* iridium (Fm-3m), Si_Ir: PBEsol + defect scattering theory residual resistivity per atomic percent in the dilute limit 3.95 μΩ cm per at.%
* an isolated pair of neutral Li and Rh atoms, lowest electronic state found, relative to the separate atoms: scalar-relativistic LDA (remark: not checked against measurements) interatomic potential energy U(r) at r = 0.1 Å 9132.7 eV, interatomic potential energy U(r) at r = 0.125 Å 6288.6 eV, interatomic potential energy U(r) at r = 0.15 Å 4550.7 eV, interatomic potential energy U(r) at r = 0.2 Å 2668.5 eV, interatomic potential energy U(r) at r = 0.25 Å 1729.3 eV, interatomic potential energy U(r) at r = 0.3 Å 1169.2 eV
* Al (Fm-3m), free-standing 1.15 nm thick (111) film, 5 atomic layers: PBEsol on rescaled r²SCAN geometries (remark: this method missed its lab check on elements' work functions) work function 4.15 eV
* the gas-phase dissociative ionization e⁻ + c-C4H6F2 → C4H5F2⁺ (SMILES FC1(F)[CH]CC1) (rearranged) + H + 2 e⁻, parent molecule: 1,1-difluorocyclobutane: r²SCAN-D4//ωB97X-D3(BJ) 0 K thermochemical threshold energy 11.12 eV
* wurtzite zinc monoxide, Sn_Zn–Cu_Zn center, charge +1, atom: O with 1 Sn at 1.95 Å, 2 Zn at 2.01 Å and 1 Cu at 2.31 Å, 2.0 Å from the defect: r²SCAN ΔSCF (remark: such values missed their lab check) O 1s core-electron binding energy shift (ΔCEBE) relative to the pristine lattice 0.88 eV, initial-state contribution to the O 1s core-level shift relative to the perfect crystal 1.07 eV, screening contribution to the O 1s binding-energy shift with respect to the pristine crystal -0.19 eV
* amorphous SiO2 with one OH group to six Si (modelled as Si36O75H6), reaction Si-O + HF → Si-F + H-O of one molecule with one Si-O bond, at one 1.62 Å bond picked for a low product, with the attacked Si bonded to 4 O, and the leaving O to 2 Si at an angle of 138° to the bond: transition-state theory on r²SCAN+rVV10 (remark: not checked against measurements; the glass is a bond-switching model; may be several orders of magnitude too high; no tunnelling or back reaction) log₁₀ k (k in s⁻¹, from the reactant complex, 25 °C) -9.1, log10 per-bond rate (s⁻¹, equilibrated with 1 bar of gas, 25 °C) -9.1
* polar Pca2₁ phase of Hf0.5Zr0.5O2 with 6.25 cat.% Ti, (111) film at 0% biaxial strain, one quasi-random Hf15Zr15Ti2O64 cell, single domain, axis 1 the long one and 3 along the polarization as counted from fluorite: DFT (r2SCAN) (remark: not checked against measurements) C11 295 GPa, C22 381 GPa, C33 377 GPa, C23 113 GPa, C13 71 GPa, C12 103 GPa
* the gas-phase dissociative electron attachment e⁻ + TeI4 → TeI3 + I⁻: r²SCAN-D4//ωB97X-D3(BJ) (remark: not checked against measurements) 0 K thermochemical threshold energy -1.96 eV
* In-Ga-Zn oxide (amorphous, 1:3:2 metal atomic ratio), O atom (bonded to 3 Ga; 2.98 Å from the defect) at an O vacancy holding one H (charge +1; as H on metal; the missing O was bonded to 2 Ga and 1 Zn; nearest metals Ga at 1.9 Å, Zn at 1.9 Å, Ga at 2.4 Å, Ga at 3.7 Å and Zn at 3.9 Å): HSE06 on r²SCAN geometries (remark: such values missed their lab check; a learned potential made the glass) ¹⁷O C_Q 6.30 MHz
* the reaction CH2OH* → HCHO* + H* on Ru/Si-terminated CsCl-type RuSi(110): rev-vdW-DF2 O-H bond length in the transition state (breaking bond) 1.35 angstrom, imaginary frequency of the transition state (magnitude, rigid slab) 1252 cm-1, transition-state net Bader charge of the adsorbate -0.69 e, ZPVE correction to the forward barrier height -0.19 eV
* neutral Li atom interacting with a neutral As atom in vacuum, lowest electronic state found, relative to the separate atoms: scalar-relativistic CCSD(T) (remark: not checked against measurements) interatomic potential energy U(r) at r = 0.35 Å 573.5 eV, interatomic potential energy U(r) at r = 0.4 Å 419.3 eV, interatomic potential energy U(r) at r = 0.45 Å 314.1 eV, interatomic potential energy U(r) at r = 0.5 Å 237.5 eV, interatomic potential energy U(r) at r = 0.6 Å 137.0 eV, interatomic potential energy U(r) at r = 0.7 Å 80.98 eV
* In-Ga-Zn oxide (amorphous, 2:1:1 metal atomic ratio), O atom (bonded to 2 In and 2 Zn; 3.29 Å from the defect) at interstitial H (charge +1; as a hydroxyl; nearest metals Zn at 2.6 Å, In at 2.6 Å, In at 2.6 Å, Zn at 3.0 Å and Ga at 3.0 Å): HSE06 on r²SCAN geometries (remark: such values missed their lab check; a learned potential made the glass) ¹⁷O C_Q 1.82 MHz